DFT results

With DFT-PBE, we obtain for SrZn2Si2 (space group Imm2) a formation energy of -0.23 eV/atom.
With DFT-HSE06, we obtain for WTiCo₂O₈ (space group Amm2) (remark: not the ground state) a magnetization M of 0.67 Bohr magnetons per atom.
With DFT (LDA), we obtain for HfNb3C2N2 (space group P-6m2) (remark: doubtful: it includes the strain energy of another functional's geometry) a formation energy of -1.21 eV/atom.
Calculations on Sc₂YF₉ (space group Cmmm) with DFT-PBEsol yield an atomic volume of 17.6 Å³/atom.
With Stillinger-Weber (force field), we obtain for Cd2SSe (space group P3m1) (+3% biaxial strain in the (11-20) plane) an atomic volume of 27.4 Å³/atom.
Calculations on Ti₂Pb₃O₇ (space group I4/mmm) with DFT-PBEsol yield an atomic volume of 13.1 Å³/atom.
With GW (G0W0@PBEsol), we obtain for Cu₂ClI (space group P4mm) a calculated energy band gap of 1.82 eV.
Calculations on IrCoNiSi6 (space group I4mm) (+3% biaxial strain in the (001) plane) with DFT-PBE yield a lattice constant a of 3.985 Å, a unit cell dimension c of 16.16 Å, a calculated density of 6.190 g/cm³, an average nearest-neighbor distance of 2.381 Å, a shortest Co–X distance (X in the first shell) of 2.344 Å and a maximum first-shell Co–neighbour separation r_max of 2.390 Å.
With PBE+D3, we obtain for InB₆P₇ (space group Fmm2) an atomic volume of 17.6 Å³/atom.
With DFT (LDA), we obtain for Ti₂SrBaO₆ (space group Amm2) an atomic volume of 11.8 Å³/atom.
Calculations on Co₃Cr₃O₈ (space group R3̄m) with PBE+U yield an atomic volume of 10.5 Å³/atom.
With PBEsol+D3(BJ), we obtain for VLi₃O₄ (space group Pmn2₁) an ε_∞ (isotropic average) of 3.240 and a zero-frequency electronic refractive index (directional average) of 1.800.